Calculated properties

## Re3Fe (P6_3/mmc)
PBEsol+SOC results
remark: doubtful
total magnetic moment per atom: 0.13 μB/atom

## Al4NP2Sb (Pm)
PET-MAD-S 1.6 (machine-learned potential) results
lowest zone-center optical phonon frequency (negative if imaginary): 77.54 1/cm